[LDA] hexagonal sodium antimonide in P6_3/mmc, (10-10) facet, d_slab = 9.3 Å (remark: doubtful: it includes the strain energy of another functional's geometry): surface energy per unit area = 0.66 J m⁻²
[PBEsol] PtCu2 in I4/mmm, (001) surface, 14.7 Å film: surface energy per unit area = 1.86 J m⁻²
[PET-OMat-S (machine-learned potential)] tantalum diarsenide in C2/m, (100) facet, d_slab = 12.2 Å: surface energy per unit area = 1.23 J m⁻²
[LDA] β-iron tetraphosphide, (001) facet, d_slab = 19.2 Å (remark: doubtful: it includes the strain energy of another functional's geometry): surface energy per unit area = 1.20 J m⁻²
[r2SCAN+rVV10] Al9 Nb2 Ti1 in C2/m, (100) facet, d_slab = 20.4 Å (remark: doubtful: it includes the strain energy of another functional's geometry): surface energy per unit area = 2.01 J m⁻²
[LDA] rutile germania in P4_2/mnm, (100) facet, d_slab = 4.4 Å (remark: doubtful: it includes the strain energy of another functional's geometry): surface energy per unit area = 1.36 J m⁻²
[WC] BaCa in Pm-3m, (110) surface, 16.4 Å film: surface energy per unit area = 0.60 J m⁻²
[r2SCAN+rVV10] karrooite (magnesium dititanate), (001) facet, d_slab = 10.1 Å (remark: doubtful: it includes the strain energy of another functional's geometry): surface energy per unit area = 1.57 J m⁻²
[PBEsol] C2 Nb1 Sc1 in R-3m, (11-20) facet, d_slab = 9.6 Å (remark: doubtful: it includes the strain energy of another functional's geometry): surface energy per unit area = 3.12 J m⁻²
[PET-OMAD-S (machine-learned potential)] KLuS2 in R-3m, (11-20) surface, 6.0 Å film: surface energy per unit area = 0.74 J m⁻²
[MACE-MPA-0 (machine-learned potential)] L10 MgIn, (110) facet, d_slab = 9.3 Å: surface energy per unit area = 0.51 J m⁻²
[PBEsol] Al3 Au1 La1 in I4mm, (100) facet, d_slab = 6.5 Å: surface energy per unit area = 1.39 J m⁻²
[r2SCAN] wurtzite zinc selenide in P6_3mc, (10-10) facet, d_slab = 13.8 Å: surface energy per unit area = 0.38 J m⁻²; vs measured: ZnSe (F-43m): surface energy 0.6 J/m² ((110) face, fracture energy, fracture experiments)
[PBEsol] orthorhombic perovskite lanthanum scandate, (100) facet, d_slab = 5.8 Å: surface energy per unit area = 1.12 J m⁻²
[PBE+D3] Al3 As1 P2 in P3m1, (11-20) facet, d_slab = 5.9 Å (remark: doubtful: it includes the strain energy of another functional's geometry): surface energy per unit area = 1.10 J m⁻²
[PET-MAD-S 1.6+D3(BJ) (machine-learned potential)] zinc silicon nitride in P3m1, (11-20) facet, d_slab = 7.6 Å: surface energy per unit area = 1.49 J m⁻²
[EAM (force field)] D022 tantalum trialuminide in I4/mmm, (100) facet, d_slab = 5.8 Å: surface energy per unit area = 1.06 J m⁻²
[MACE-MPA-0 (machine-learned potential)] Si3C2Ge in P3m1, (11-20) surface, 4.9 Å film: surface energy per unit area = 0.89 J m⁻²
[PBE] tetragonal scheelite BVO, (001) facet, d_slab = 5.9 Å: surface energy per unit area = 0.24 J m⁻²
[PBEsol+D3(BJ)] sinoite (disilicon dinitride oxide), (010) facet, d_slab = 5.5 Å (remark: doubtful: it includes the strain energy of another functional's geometry): surface energy per unit area = 2.54 J m⁻²
[PBE+D3] Ga1 In2 P3 in P3m1, (11-20) facet, d_slab = 8.1 Å (remark: doubtful: it includes the strain energy of another functional's geometry): surface energy per unit area = 0.79 J m⁻²
[EAM (force field)] Co1 Fe1 Ni1 in P3m1, (11-20) facet, d_slab = 4.9 Å: surface energy per unit area = 2.03 J m⁻²
[PBE] rutile-type calcium bromide in P4_2/mnm, (001) facet, d_slab = 8.8 Å: surface energy per unit area = 0.27 J m⁻²
[MEAM (force field)] Co3 Fe2 Ni1 in Pmm2, (110) facet, d_slab = 6.0 Å: surface energy per unit area = 1.98 J m⁻²